Computed values

Ga interstitial near the amorphous HfO2/amorphous In3GaZn2O8 interface (0.0 Å into the amorphous In3GaZn2O8 from interface 2, bonded to 4 O at charge +3, bonded to 1 Ga + 3 O at charge +1) was studied in HISS (remark: one site in one model; shallow levels aren't counted; includes a wider rearrangement of the stack), where its stable charge state q for any EF in the a-In3GaZn2O8 gap equals 3 e.